HISS predicts that O vacancy decorated with 2 H atoms near the amorphous HfO2/amorphous InGaZn4O7 interface (0.2 angstroms inside the HfO2 (amorphous) from interface 1) (remark: one site in one model; one charge is only metastable; the passivant doesn't stay bonded at the defect; the defect moves or rebonds away from this site; a nearby site is lower; a lower state of another sort isn't counted; includes a wider rearrangement of the stack; the same calculation in HSE06 missed its lab check) has a (+4/+2) charge transition level above the a-InGaZn4O7 VBM of 3.93 eV.
TASK gives H interstitial near the amorphous Al2O3/amorphous InGaZn4O7 interface (1.7 Å from interface 2 in a-InGaZn4O7, bonded to 1 O for q = +1 and to 2 Zn for q = -1) (remark: one site in one model; one charge is only metastable; its depth differs with its charge; the same calculation in HSE06 missed its lab check) a (+1/0) charge transition level above the a-InGaZn4O7 VBM of 4.45 eV.